{"formula": "TiO₂(001) (anatase, hydroxylated, terminal OH at 4.7 nm⁻²)", "case": "surface O atom (bonded to Ti, and to Ti of the adsorbate; accepting an H bond from O; level with the adsorbate-free surface's top heavy atom) beside the adsorbed product of the step O-Ti(NMe2)3* + OH → O-Ti(NMe2)2(OH)* + NMe2 (earlier: Ti(NMe2)4 binds at O-H and loses NMe2 as HNMe2), coverage 0.78 per nm²", "xc": "r2SCAN+rVV10", "remark": "the real surface's full reconstruction is left out; the product may have lower forms", "bond length O-Ti [Å]": 1.78, "bond length O-Ti (to the adsorbate) [Å]": 1.92, "hydrogen-bond length from H to its acceptor (accepted from O) [Å]": 1.57}